DFT results

Task: estimate the AMSET (on r2SCAN's bands) result for SnB4O7 (space group Pmn21).
Answer: electron mobility (μe) in the PD 13.9 cm²/Vs and hole mobility in the photodiode 3.5 cm²/Vs